{"compound": "BaCa4Sr4", "space_group": "I4/mmm", "system": "lanthanum on the strontium site (LaSr), 1/12 substitution", "method": "r2SCAN+SOC", "density of electronic states g(E) within roughly 0.4 eV on either side of the Fermi level [states/eV per atom]": 1.285}
{"compound": "Au4Zn", "space_group": "R-3m", "method": "DFT-r2SCAN", "length of lattice vector a [angstrom]": 2.921, "cell parameter along the c axis [angstrom]": 34.31, "ρ_calc [g/cm3]": 16.77, "average distance from each atom to its closest neighbor [angstrom]": 2.777, "minimum distance between any two atoms [angstrom]": 2.680}
{"compound": "Al9BaFe2", "space_group": "P6/mmm", "system": "neutral vacancy on the aluminum sublattice (VAl) (2-fold site), 24-atom supercell", "method": "DFT-r2SCAN", "density of electronic states g(E) within roughly 0.4 eV on either side of the Fermi level [states/eV per atom]": 0.406, "spin polarization around the Fermi energy [%]": -43.11, "net spin magnetisation per cell [Bohr magnetons]": 5.943, "maximum site-projected spin moment [Bohr magnetons]": 1.784}
{"compound": "NbTiZn4", "space_group": "F-43m", "system": "neutral titanium on the zinc site (TiZn), 24-site supercell, all Δμ = 0 relative to the elemental phases", "method": "DFT (LDA)", "remark": "doubtful: it includes the strain energy of another functional's geometry", "defect formation enthalpy ΔH_f [eV]": 0.33}
{"compound": "AuPd3Sn(001) surface", "space_group": "C2/c", "system": "thickness t = 4.6 Å", "method": "vdW-DF-cx", "remark": "doubtful: it includes the strain energy of another functional's geometry", "surface energy σ [J/m2]": 1.45}
{"compound": "InPd", "space_group": "P6/mmm", "system": "thallium on the indium site (TlIn) (site 2 of 2), 1/18 substitution", "method": "PET-OMat-S (machine-learned potential)", "energy of substitution [eV]": 0.69}
{"compound": "CHf2(10-11) surface", "space_group": "R-3m", "system": "thickness t = 11.1 Å", "method": "DFT-r2SCAN", "average distance from each atom to its closest neighbor [angstrom]": 2.236, "slab thickness between the outermost nuclei [angstrom]": 9.488, "minimum distance between any two atoms [angstrom]": 2.188}
{"compound": "AuI", "space_group": "C2/m", "system": "sheet, 4 layers", "method": "HSE06+D3(BJ)", "electron affinity (EA) [eV]": 3.19}